Simulation summary

1. hydrolytic scission of the Si–C bond of Si(OH)$_{3}$–CH$_{3}$, a molecular model of low-k organosilicate glass, promoted by ethylenediamine (EDA) in water, 3 further explicit waters, etchant at 1 mol/L, associative path: ωB97M-V/C-PCM//B3LYP-D4 (remark: this method missed its lab check) G(reactant complex) − G(separated reactants) at 25 °C 12.0 kJ mol⁻¹, ΔG$_{TS1}$ referenced to the separate reactants (Si–O bond making and H transfer, T = 25 °C) 56.9 kJ mol⁻¹, Gibbs free energy of the intermediate (adduct) relative to the separated reactants at 25 °C 54.3 kJ mol⁻¹, free energy of the second transition state (Si–C bond breaking and hydrogen transfer) relative to the isolated reactants at 25 °C 150.0 kJ mol⁻¹, ΔG of the product complex vs. separated reactants (25 °C) -81.7 kJ mol⁻¹
2. the gas-phase dissociation NH2I → NHI + H: PBE0-D3(BJ)//ωB97X-D3(BJ) (remark: not checked against measurements) bond dissociation energy D_0 3.88 eV